Task: estimate the DFT-HSE06 result for the nitrogen-yttrium pair (NO–YAl) in α-Al2O3 (charge 0, spin 1/2, about C1 symmetry, nucleus: Al with 5 O at 1.86 to 2.00 Å and 1 N at 1.88 Å, 1.88 Å from the atom with the most spin).
Answer: ²⁷Al quadrupolar coupling constant -7.59 MHz, EFG asymmetry (V_xx − V_yy)/V_zz 0.27, ∫(ρ↑ − ρ↓) dV over the atom's Voronoi cell 0.000 electrons, l = 0 projected spin population in the atom's PAW sphere -0.003 electrons, atomic p spin population ρ_p (PAW sphere) -0.005 electrons and N_d↑ − N_d↓ in the atom's PAW sphere 0.001 electrons